First-principles data

compound	system	functional	remark	result
otherwise H-saturated Si(110)	reaction CH3* + H* → CH4(g) (recombinative desorption) at two bonded surface atoms (Si-CH3 and Si-H), cell cross-section 1.25 nm² parallel to the surface	transition-state theory on rev-vdW-DF2//r²SCAN+rVV10	r2SCAN+rVV10 missed its lab check on barriers	base-10 logarithm of the rate constant (s⁻¹) at 400 °C, with the start of the path as the reference state -7.4; base-10 logarithm of the rate constant (s⁻¹) at 600 °C, with the start of the path as the reference state -2.7; base-10 logarithm of the rate constant (s⁻¹) at 800 °C, with the start of the path as the reference state 0.4; base-10 logarithm of the rate constant (s⁻¹) at 1000 °C, with the start of the path as the reference state 2.4
amorphous SiO2 with 4.1 Si-CH3 per nm²	etch step (*O)2Si(CH3)2 + HF(g) + H2O(g) → (*O)2SiF(CH3) + CH4(g) + H2O(g) (HF replacing CH3, with H2O as the proton's relay), at the Si that starts bonded to O at 1.64, O at 1.65, C at 1.84 and C at 1.85 Å, whose 1.85 Å bond breaks, 1.45 nm² cell	transition-state theory on HSE06-D3(BJ)//r²SCAN+rVV10	r2SCAN+rVV10 missed its lab check on barriers; may include the release of crowding strain; one patch of a glass that a learned potential made; one site of one small amorphous model	log10(k/s⁻¹) for barrier crossing from the adsorbed state at 25 °C -25.3; log10(k/s⁻¹) for barrier crossing from the adsorbed state at 250 °C -10.0; log10(k/s⁻¹) for barrier crossing from the adsorbed state at 600 °C -1.9